| formula | space group | method | result |
|---|---|---|---|
| Zn3Mn9O16 | P-4m2 | r2SCAN+U | saturation magnetisation μ_0M_s 0.19 T |
| La8AuZn2 | C2/m, monoclinic | r²SCAN | volume per atom 31.3 Å³ per atom |
| Rh2PdSb | I4/mmm, tetragonal | r²SCAN | average net Bader charge per Rh atom -0.24 e; average net Bader charge per Pd atom -0.17 e; average net Bader charge per Sb atom 0.65 e |
| Rb3NaV2O7 | C2/m, monoclinic | r²SCAN | shortest V–O bond length 1.68 angstrom; shortest Na–O bond length 2.37 angstrom; shortest Rb–O bond length 2.87 angstrom |